First-principles data

Within r²SCAN, the Al–Al solute pair (both atoms on Si lattice sites) in NiSi (Pnma, #62) (MnP-type structure, 96-site supercell, pair separation 3.85 Å, lattice-site separation 3.80 Å, 2 shared host neighbors) is found to have a change in the relaxation volume on pairing of 0.1 Å³, a largest displacement of a host atom of 0.12 Å, a Bader charge of Al of 1.92 e, a shortest Al-Ni distance of 2.35 Å and a displacement of Al off the lattice site of 0.10 Å.

The substitutional-interstitial Cu-C pair (Cu on the Mo site) in Mo (Im-3m, #229) (108-site supercell, pair separation 2.10 Å, 4 common host neighbors, C coordinated by 5 Mo) was studied in r²SCAN, where its change in the relaxation volume on pairing equals 0.4 Å³, its largest displacement of a host atom equals 0.36 Å, its Bader charge of Cu equals -0.16 e, its shortest Cu-Mo distance equals 2.77 Å, its displacement of Cu off the lattice site equals 0.06 Å and its Bader charge of C equals -1.40 e.

Within r²SCAN, the F-O pair (F off-centre on a vacant Ir site and O off-centre on a vacant Ir site) in Ir (Fm-3m) (108-site supercell, 4.32 Å apart, on lattice sites 4.72 Å apart, sharing no host neighbours, F beside 3 Ir, O beside 3 Ir) is found to have a change in the relaxation volume on pairing of 0.0 Å³, a largest displacement of a host atom of 0.15 Å, a Bader charge of F of -0.65 e, a shortest F-Ir distance of 2.29 Å, a displacement of F off the lattice site of 0.57 Å and a Bader charge of O of -0.80 e.